Simulation summary

## Li2BaCd2Ge2 [R-3m], -2% uniaxial strain along [1-100]
CHGNet 0.3.0 (machine-learned potential) results
energy difference ΔE with respect to the unstrained lattice: 0.453 meV/atom
σ_uniaxial (tensile > 0): -0.290 GPa

## orthorhombic WGeO4 [Pnna], (001) biaxial strain, ε = +2%
DFT-PBEsol results
energy difference ΔE with respect to the unstrained lattice: 5.308 meV/atom
average in-plane normal stress (+ tensile, − compressive): 3.369 GPa

## triclinic C14H14N4O4 [P-1], (001) biaxial strain, ε = +1.5%
r²SCAN+rVV10 results
energy difference ΔE with respect to the unstrained lattice: 0.242 meV/atom
average in-plane normal stress (+ tensile, − compressive): 0.249 GPa

## baddeleyite-type HfO2, (001) biaxial strain, ε = -2.25%
PET-OMAD-S (machine-learned potential) results
energy difference ΔE with respect to the unstrained lattice: 15.34 meV/atom
average in-plane normal stress (+ tensile, − compressive): -9.708 GPa

## monoclinic barium calcium oxide BaCa5O6 [C2/m], +3% (001) biaxial strain, out-of-plane dimension fixed
DFT-PBEsol results
remark: doubtful: two programs disagree under PBEsol
energy difference ΔE with respect to the unstrained lattice: 18.53 meV/atom

## orthorhombic PbCd3SeTe3 [Pmm2], (001) biaxial strain, ε = -0.5%
DFT-r2SCAN results
energy difference ΔE with respect to the unstrained lattice: 0.217 meV/atom
average in-plane normal stress (+ tensile, − compressive): -0.146 GPa

## tungsten bronze K2LaNb5O15, (001) biaxial strain, ε = -1.2%
CHGNet 0.3.0+D3(BJ) (machine-learned potential) results
energy difference ΔE with respect to the unstrained lattice: 3.882 meV/atom
average in-plane normal stress (+ tensile, − compressive): -3.830 GPa

## rhombohedral In8NAs7 [R3], [1-100], [0001] shear strain component = +4.5%
DFT-PBEsol results
energy difference ΔE with respect to the unstrained lattice: 3.780 meV/atom
shear stress: 1.115 GPa

## SiSn [P-3m1], -1% uniaxial strain along [11-20]
CHGNet 0.3.0 (machine-learned potential) results
energy difference ΔE with respect to the unstrained lattice: 0.424 meV/atom
σ_uniaxial (tensile > 0): -0.519 GPa

## tetragonal lanthanum iridium arsenide LaIrAs [I4_1md], uniaxially strained by -4.5% along [100]
DFT-PBEsol results
energy difference ΔE with respect to the unstrained lattice: 10.59 meV/atom
σ_uniaxial (tensile > 0): -3.660 GPa

## stannite-type Cu2ZnSiTe4, +2.4% (001) biaxial strain, out-of-plane dimension fixed
SevenNet-l3i5 (machine-learned potential) results
energy difference ΔE with respect to the unstrained lattice: 9.854 meV/atom
average in-plane normal stress (+ tensile, − compressive): 2.275 GPa

## tetragonal intermetallic MgHf2Ni9 [P4/mmm], +2.4% (001) biaxial strain, out-of-plane dimension fixed
PET-OMat-S (machine-learned potential) results
energy difference ΔE with respect to the unstrained lattice: 15.41 meV/atom
average in-plane normal stress (+ tensile, − compressive): 7.750 GPa

## orthorhombic tridymite (SiO2) [C222_1], uniaxially strained by +2% along [100]
WC results
energy difference ΔE with respect to the unstrained lattice: 0.814 meV/atom
σ_uniaxial (tensile > 0): 1.042 GPa

## rhombohedral MgGeO3 [R3], (0001) biaxial strain, ε = -2.4%
DFT-PBEsol results
energy difference ΔE with respect to the unstrained lattice: 15.48 meV/atom
average in-plane normal stress (+ tensile, − compressive): -10.71 GPa

## rhombohedral intermetallic FeCoPt5 [R3m], uniaxially strained by +1.5% along [0001]
SevenNet-l3i5 (machine-learned potential) results
energy difference ΔE with respect to the unstrained lattice: 1.777 meV/atom
σ_uniaxial (tensile > 0): 2.555 GPa

## orthorhombic intermetallic Ca2In [Pnma], (001) biaxial strain, ε = -1%
PET-MAD-S 1.6 (machine-learned potential) results
energy difference ΔE with respect to the unstrained lattice: 1.135 meV/atom
average in-plane normal stress (+ tensile, − compressive): -0.580 GPa